Computed values

- Ni3B (Cmcm): DFT (r2SCAN) √⟨u²⟩ per Cartesian component for Ni at 298 K 0.071 Å, √⟨u²⟩ per Cartesian component for B at 298 K 0.087 Å
- nalipoite (NaLi2PO4): DFT (r2SCAN) √⟨u²⟩ per Cartesian component for Na at 298 K 0.126 Å, √⟨u²⟩ per Cartesian component for Li at 298 K 0.107 Å, √⟨u²⟩ per Cartesian component for P at 298 K 0.073 Å, √⟨u²⟩ per Cartesian component for O at 298 K 0.095 Å
- La(SO4)Cl (P21/c): DFT (r2SCAN) √⟨u²⟩ per Cartesian component for La at 298 K 0.093 Å, √⟨u²⟩ per Cartesian component for S at 298 K 0.084 Å, √⟨u²⟩ per Cartesian component for Cl at 298 K 0.106 Å, √⟨u²⟩ per Cartesian component for O at 298 K 0.121 Å
- Na6CdO4 (P42/nmc): DFT (r2SCAN) √⟨u²⟩ per Cartesian component for Na at 298 K 0.109 Å, √⟨u²⟩ per Cartesian component for Cd at 298 K 0.091 Å, √⟨u²⟩ per Cartesian component for O at 298 K 0.095 Å
- Li5NCl2 (R-3m): DFT (r2SCAN) √⟨u²⟩ per Cartesian component for Li at 298 K 0.136 Å, √⟨u²⟩ per Cartesian component for N at 298 K 0.090 Å, √⟨u²⟩ per Cartesian component for Cl at 298 K 0.114 Å
- Sr2ZnSbN (P21/m): r2SCAN+rVV10 √⟨u²⟩ per Cartesian component for Sr at 298 K 0.095 Å, √⟨u²⟩ per Cartesian component for Zn at 298 K 0.098 Å, √⟨u²⟩ per Cartesian component for Sb at 298 K 0.093 Å, √⟨u²⟩ per Cartesian component for N at 298 K 0.101 Å
- Ba5LaO6 (C2/m): DFT (r2SCAN) √⟨u²⟩ per Cartesian component for Ba at 298 K 0.091 Å, √⟨u²⟩ per Cartesian component for La at 298 K 0.078 Å, √⟨u²⟩ per Cartesian component for O at 298 K 0.106 Å
- InCrCl6 (C2): r2SCAN+U+rVV10 √⟨u²⟩ per Cartesian component for In at 298 K 0.125 Å, √⟨u²⟩ per Cartesian component for Cr at 298 K 0.116 Å, √⟨u²⟩ per Cartesian component for Cl at 298 K 0.137 Å
- Sr3FeN3 (P63/m): DFT (r2SCAN) √⟨u²⟩ per Cartesian component for Sr at 298 K 0.090 Å, √⟨u²⟩ per Cartesian component for Fe at 298 K 0.077 Å, √⟨u²⟩ per Cartesian component for N at 298 K 0.094 Å
- Na2NiO2 (Cmc21): r2SCAN+U √⟨u²⟩ per Cartesian component for Na at 298 K 0.105 Å, √⟨u²⟩ per Cartesian component for Ni at 298 K 0.074 Å, √⟨u²⟩ per Cartesian component for O at 298 K 0.092 Å
- ZrTaC2 (R-3m): DFT (r2SCAN) √⟨u²⟩ per Cartesian component for Zr at 298 K 0.051 Å, √⟨u²⟩ per Cartesian component for Ta at 298 K 0.053 Å, √⟨u²⟩ per Cartesian component for C at 298 K 0.059 Å
- alpha-BiBr: r2SCAN+rVV10 √⟨u²⟩ per Cartesian component for Bi at 298 K 0.138 Å, √⟨u²⟩ per Cartesian component for Br at 298 K 0.157 Å